Calculated properties

compound, symmetry, functional, remark, hole effective mass (harmonic mean over directions) [m_e]
ordered Si0.5Ge0.5, P3m1, M11-L, -, 0.177
Ca2NiPtO6, P-3m1, LDA+U, doubtful, 1.588